Formula & Space group & System & Theory & Smallest nearest-neighbour separation between tantalum atoms [Å] & d$_{min}$(Ta–W) [Å] & Smallest nearest-neighbour separation between tungsten atoms [Å] \\
\hline
W & Im-3m & randomly placed Ta atoms on W sites, 25.0 per 100 lattice sites & DFT-PBEsol & 2.73 & 2.70 & 2.68 \\